[LDA] Cs5SeCl3 (P-62m) (remark: doubtful): mh* (harmonic average over directions) = 3.095 mₑ
[LDA] ordered AlTe0.5Se0.25S0.25 (Pm), +0.5% biaxial strain in the (100) plane: mh* (harmonic average over directions) = 1.439 mₑ
[PBEsol] PbAg2GeTe4 (Ama2), -0.8% biaxial strain in the (001) plane (remark: doubtful: the gap is so narrow that the bands may be inverted): mh* (harmonic average over directions) = 0.158 mₑ
[PBE+D3(BJ)] SbSI (Pnma), +2.25% uniaxial strain along [001], other dimensions held (remark: doubtful): mh* (harmonic average over directions) = 0.580 mₑ
[RPBE] Mg2SnO4 (Pbam): mh* (harmonic average over directions) = 1.681 mₑ
[PBE] titanium orthosilicate (TiSiO4) (P2) (remark: doubtful): mh* (harmonic average over directions) = 2.215 mₑ
[SCAN] ordered Mg0.2Zn0.8Se0.6Te0.4 (R3m), on the lattice of MgCd4Se3Te2: mh* (harmonic average over directions) = 0.283 mₑ
[r2SCAN+D3(BJ)] Rb3HI2 (P4/mmm) (remark: doubtful): mh* (harmonic average over directions) = 3.436 mₑ